Computed values

[phonons at Γ and the response to a field (r²SCAN+rVV10)] LaHBr2 in P63/mmc: static permittivity entered in the AMSET transport calculation = 7.0, effective polar phonon frequency in energy units = 33 meV
[r2SCAN] tetragonal Al2TeSe4 in No. 87: κ_L along a at 300 K (BTE, r2SCAN) = 3.61 W/(m·K), lattice contribution to the thermal conductivity along b at 300 K (Boltzmann transport, r2SCAN meta-GGA) = 3.61 W/(m·K), lattice thermal conductivity along the c axis at 300 K (BTE, r2SCAN) = 5.94 W/(m·K), phonon mean-free-path at a normalised accumulated thermal conductivity of 0.5 at 300 K (Peierls–Boltzmann equation, r²SCAN) = 47.3 nm, direction-averaged phonon thermal conductivity of the isotopically pure crystal at 300 K from the Boltzmann transport equation with r2SCAN = 4.48 W/(m·K), proportion of heat-carrying phonon scattering due to four-phonon interactions in an r2SCAN BTE calculation at 300 K = 7.5 %
[HSE06] orthorhombic ZnInAsSe in No. 31: heat of formation = -0.58 eV atom⁻¹
[perturbation theory (r²SCAN)] SrSbO2Cl in Cmcm: ε_∞ used in AMSET = 3.9
[r2SCAN] tetragonal zinc aluminum telluride (ZnAl2Te4) in No. 82: net magnetic moment μ = 0.00 Bohr magnetons per atom
[PBEsol] Cu2ZrTe3 in C2/m, (10-1) surface: vacuum work function = 4.29 eV
[a model fitted to full electron-phonon transport (PBEsol, on bands fitted to HSE06's)] zinc-blende magnesium selenide in No. 216: peak directionally averaged thermoelectric power factor for electrons, predicted by a model fit to full matrix elements = 3.4 μW/(cm K²)
[r²SCAN+U] orthorhombic BaCr2O4 in No. 59: calculated minimum direct band gap = 2.86 eV, calculated band gap in the presence of spin-orbit coupling = 2.59 eV
[Boltzmann equation in r²SCAN, with Th's mass set to 91] rhombohedral Th3PN3 in No. 160, temperature: 300, mass of: Th, mass: 91.0: coherence fraction κ_C/(κ_P + κ_C) at 300 K from r2SCAN BTE calculations with one element's mass modified = 1.86 %, four-phonon contribution to the total scattering rate of heat-carrying phonons at 300 K with one element's mass modified (BTE, r2SCAN) = 4.5 %, mean free path Λ_50 at which the normalized cumulative κ_lat reaches 0.5 (r²SCAN BTE, one element's mass modified, T = 300 K) = 49.9 nm, κ_L along a at 300 K (BTE, r2SCAN, one element's mass modified) = 10.69 W/(m·K), b-axis lattice thermal conductivity at 300 K (BTE, r2SCAN) with the atomic mass of one element changed = 10.69 W/(m·K), c-axis lattice thermal conductivity at 300 K from the Boltzmann transport equation in r2SCAN with the atomic mass of one element altered = 6.61 W/(m·K)
[r²SCAN, for the best-conducting or the mean polarisation] tetragonal NdCu2Si2 in No. 139 (remark: above a zero of ε1 at 1.11 eV that is too damped to count): first plasmon energy E_p (best-conducting or mean polarisation) = 15.73 eV
[r2SCAN] CuPdS2 in Pmna: rigidity modulus = 15 GPa, E-modulus = 43 GPa
[optB86b-vdW] Lu2Se in P63/mmc (remark: the magnetic order is undecided): largest site-resolved magnetic moment = 0.16 μB, spontaneous magnetization = 0.14 T, abs((N_↑ − N_↓)/(N_↑ + N_↓)) at E_F = 26 %
[r2SCAN] orthorhombic RbCuZrS3 in No. 63, non-spin-polarized: bulk elastic modulus = 43 GPa
[HSE06] Y6MoO12 in R-3: calculated minimum direct band gap = 3.69 eV, calculated band gap in the presence of spin-orbit coupling = 3.61 eV
[PBEsol] monoclinic Sc5SeS5 in No. 12: lowest principal resistivity ρ_min at 300 K (phonon scattering only) = 22.97 μΩ cm, electrical resistivity anisotropy ratio (max/min) = 1.65, electron-phonon resistivity at 77 K in the Ziman approximation = 3.13 μΩ cm, phonon-limited temperature coefficient of resistivity α (300 K) = 0.383 % per K, electron mean free time in the Drude model at 300 K = 10.2 fs, unscreened plasma energy ħω_p calculated with the PBEsol functional = 4.17 eV
[r²SCAN+U] Na4Cu3GaO8 in P2/m: heat of formation = -1.34 eV atom⁻¹
[AMSET without the carriers' screening of phonons (r²SCAN's bands fitted to HSE06's, with spin-orbit coupling)] monoclinic BaSe2S in No. 4, temperature: 900, bands: hse06, carriers: electrons, doping: 19: electron mobility at 900 K (AMSET) = 4 cm²/Vs, electron mobility μ_e at 900 K along the second-highest-mobility axis (AMSET) = 4 cm²/Vs, POP share of the total electron scattering rate at 900 K (pure crystal) = 96 %, Fröhlich scattering rate for electrons in the pristine material at 900 K = 507.9 per ps, electron mobility at n = 10¹⁹ cm⁻³ and 900 K (AMSET) = 4 cm²/Vs, electrical conductivity at an electron concentration of 10¹⁹ cm⁻³ and 900 K (AMSET) = 6 S/cm
[crystal optics for second-harmonic generation (r²SCAN's bands, shifted to HSE06's gap)] tetragonal potassium tetraperoxoniobate (K3Nb(O2)4) in No. 121: optical birefringence at 1064 nm = 0.005
[DD-RSH-CAM with spin-orbit coupling] CaAl2Se4 in Cccm: calculated VBM–CBM gap = 4.42 eV
[r2SCAN] hexagonal NiSn in No. 194: heat of formation = -0.21 eV atom⁻¹ [measured: NiSn (phase not stated): formation enthalpy = -62.7 kJ/mol (298 K)]
[Boltzmann equation in r²SCAN+U] alpha-copper(II) iodate: proportion of κ_lat due to intermode phonon tunnelling at 300 K (Boltzmann transport, r²SCAN+U) = 20.51 %, mean phonon Γ/ω (r2SCAN+U, 300 K) = 3.5 %
[derived from AMSET without the carriers' screening of phonons (r²SCAN's bands fitted to HSE06's, with spin-orbit coupling), and from the phonons' Boltzmann equation (r²SCAN+rVV10)] rhombohedral ordered Cd0.8Zn0.2Se in No. 160: peak n-type ZT at 900 K with the lattice thermal conductivity scaled from 300 K = 0.355
[HSE06] monoclinic Bi2Ge2O7 in No. 12: calculated minimum direct band gap = 3.15 eV, density ρ = 6.82 g/cc, ΔE vs. competing phases = 47 meV per atom
[r²SCAN+rVV10] rhombohedral Li12RhZn6 in No. 148: bulk elastic modulus = 30 GPa
[HSE06, with r²SCAN's spin-orbit correction] ilmenite CdSnO3 in R-3: calculated photodiode E_g = 2.79 eV
[DD-RSH-CAM with spin-orbit coupling] La3InTe6 in P21/m: calculated VBM–CBM gap = 0.94 eV
[Meep, on r²SCAN with the gap of HSE06] Zn2Sn2Sb3As in C2: wire-grid polarizer extinction ratio at 365 nm = 41.7 dB, pass-axis transmittance of the wire grid at 365 nm = 60 %
[r2SCAN] monoclinic BaCuTe2 in No. 14, (10-2) facet: IP = 4.60 eV
[r2SCAN] cubic Sc3GaO in No. 221, (110) facet: vacuum work function = 2.83 eV
[strained cells' stresses (r²SCAN)] hexagonal AgScO2 in No. 194, temperature: 300, bands: hse06, carriers: holes, doping: 19: P-wave modulus M as provided to AMSET = 189 GPa
[r²SCAN+rVV10] tetragonal ordered Ta2Se0.5S0.5 in No. 99: bulk elastic modulus = 92 GPa
[r2SCAN] LaBiO4 in C2/c: heat of formation = -2.16 eV atom⁻¹